crystal, space group, functional, density [g/cc], energy relative to the most stable decomposition products [meV per atom]
Ag14Ba14Sb13P, "P-6, no. 174", HSEsol, 6.59, 5